DFT results

## α-cristobalite SiO$_{2}$(101) surface with 4.9 single silanol groups per nm², band of the Si-O stretch of OH bonded to Si (mixed with the motion of the slab's own bonds; bend of OH bonded to Si; the higher in wavenumber of 2 such; 2 modes per cell) at the reacting site after the step O-H* + SiMe3(OEt) → O-SiMe2(OEt)* + CH4, cell area 1.6 nm²
r2SCAN+rVV10 results
remark: not checked against measurements; the product may have lower forms
absolute IR intensity A per cell (E-field perpendicular to the surface): 21 km/mol

## rock-salt-structured MgO with Mg-site Zn substitution (1 in 16 f.u.), stress-free, space group Im-3m
DFT-PBEsol results
remark: not checked against measurements
wavenumber of the lowest-lying optic mode at the Brillouin-zone centre (32-atom cell, no LO–TO splitting): 171 cm⁻¹
ω$_{max}$(Γ) (optical modes, 32-atom cell, no LO-TO splitting): 578 cm⁻¹